Calculated properties

compound  space group  system  functional  remark  result  experiment
TiIrGe2  Pmn21  -  PET-OMat-S (machine-learned potential)  -  wavenumber of the lowest-lying optical phonon at the Brillouin zone centre (negative if imaginary) 67.85 cm⁻¹  -
BiSbSeTe2  P2_1/m  -  PBE+D3(BJ)  -  wavenumber of the lowest-lying optical phonon at the Brillouin zone centre (negative if imaginary) 37.99 cm⁻¹  -
ZrNbCN  P4/mmm  -  PET-MAD-S 1.6 (machine-learned potential)  -  wavenumber of the lowest-lying optical phonon at the Brillouin zone centre (negative if imaginary) 169.2 cm⁻¹  -
InGaSb2  P3m1  ε = +2% along [11-20], all other strain components zero  DFT-PBEsol  -  wavenumber of the lowest-lying optical phonon at the Brillouin zone centre (negative if imaginary) 30.32 cm⁻¹  -
wurtzite aluminum arsenide  -  -  DFT-PBEsol  -  wavenumber of the lowest-lying optical phonon at the Brillouin zone centre (negative if imaginary) 67.12 cm⁻¹  -
HfSeO  -  free-standing 2D crystal, isotropic in-plane strain of +1%  DFT-PBEsol  -  wavenumber of the lowest-lying optical phonon at the Brillouin zone centre (negative if imaginary) 128.3 cm⁻¹  -
Ba2CaTeO6  I4/m  -  DFT-PBE  -  wavenumber of the lowest-lying optical phonon at the Brillouin zone centre (negative if imaginary) 18.16 cm⁻¹; average high-frequency dielectric constant 3.943; directionally averaged long-wavelength refractive index 1.986; refractive index difference n_e − n_o 0.008  -
Al3GaN4  Pm-3m  at p = 9 GPa  PET-OMat-S (machine-learned potential)  -  wavenumber of the lowest-lying optical phonon at the Brillouin zone centre (negative if imaginary) 217.6 cm⁻¹  -
aluminum phosphate  I-4  -  DFT-PBEsol  -  wavenumber of the lowest-lying optical phonon at the Brillouin zone centre (negative if imaginary) 116.6 cm⁻¹  -
InB3P4  P-43m  -  MACE-MPA-0 (machine-learned potential)  -  wavenumber of the lowest-lying optical phonon at the Brillouin zone centre (negative if imaginary) 133.2 cm⁻¹  -
BaYbPI  R3m  -  MACE-MPA-0+D3(BJ) (machine-learned potential)  -  wavenumber of the lowest-lying optical phonon at the Brillouin zone centre (negative if imaginary) 77.23 cm⁻¹  -
wurtzite magnesium sulfide  -  -  DFT-PBEsol  -  wavenumber of the lowest-lying optical phonon at the Brillouin zone centre (negative if imaginary) 84.41 cm⁻¹; average high-frequency dielectric constant 4.114; directionally averaged long-wavelength refractive index 2.028; refractive index difference n_e − n_o 0.029  MgS (Fm-3m): refractive index 2.268 (at 589 nm, 298 K); MgS (rock-salt, Fm-3m): electronic permittivity 5.11
TiZr2SiO8  Cmm2  -  PBE+U  -  wavenumber of the lowest-lying optical phonon at the Brillouin zone centre (negative if imaginary) -65.35 cm⁻¹  -
BiGaS3  R3c  -  DFT-PBEsol  -  wavenumber of the lowest-lying optical phonon at the Brillouin zone centre (negative if imaginary) 51.83 cm⁻¹  -
LiMgAlF6  P312  -  PET-MAD-S 1.6 (machine-learned potential)  -  wavenumber of the lowest-lying optical phonon at the Brillouin zone centre (negative if imaginary) 191.4 cm⁻¹  -
CuAu-I ordered GaInAs2  P-4m2  -  DFT-PBE  -  wavenumber of the lowest-lying optical phonon at the Brillouin zone centre (negative if imaginary) 59.65 cm⁻¹  -
cesium aluminate  Fd-3m  -  DFT-PBEsol  -  wavenumber of the lowest-lying optical phonon at the Brillouin zone centre (negative if imaginary) -47.28 cm⁻¹; average high-frequency dielectric constant 3.310  -
Heusler MnFe2Al  Fm-3m  -  DFT-PBEsol  not the ground state  wavenumber of the lowest-lying optical phonon at the Brillouin zone centre (negative if imaginary) 247.4 cm⁻¹  -
NiAs-type molybdenum mononitride  -  -  optB88-vdW  -  wavenumber of the lowest-lying optical phonon at the Brillouin zone centre (negative if imaginary) 147.4 cm⁻¹  -
LiCaAgAl  F-43m  at p = 7.5 GPa  PET-OMAD-S (machine-learned potential)  -  wavenumber of the lowest-lying optical phonon at the Brillouin zone centre (negative if imaginary) 148.8 cm⁻¹  -
ScNbSi2  Pmn21  +2.4% biaxial strain in the (010) plane  PET-MAD-S 1.6 (machine-learned potential)  -  wavenumber of the lowest-lying optical phonon at the Brillouin zone centre (negative if imaginary) 131.3 cm⁻¹  -
tin disulfide  -  free-standing 2D crystal  PET-OMat-S (machine-learned potential)  -  wavenumber of the lowest-lying optical phonon at the Brillouin zone centre (negative if imaginary) 187.9 cm⁻¹  -
Cs2GeI6  Fm-3m  ε = -3.6% along [110], all other strain components zero  SevenNet-0 (machine-learned potential)  -  wavenumber of the lowest-lying optical phonon at the Brillouin zone centre (negative if imaginary) 16.71 cm⁻¹  -
Ni6In2BiSb  Pmm2  -  PET-OMat-S (machine-learned potential)  -  wavenumber of the lowest-lying optical phonon at the Brillouin zone centre (negative if imaginary) 54.80 cm⁻¹  -